Simulation summary

Compound & Space group & Functional & Result \\
\hline
monoclinic molybdenum oxide tetrafluoride & No. 14 & r2SCAN+rVV10 & hole polaron level above the VBM 3.63 eV; self-trapping energy for holes 1.31 eV; hole polaron migration barrier 0.35 eV \\
monoclinic NbXeF7 & No. 14 & r2SCAN+rVV10 & hole polaron level above the VBM 3.25 eV; self-trapping energy for holes 1.12 eV \\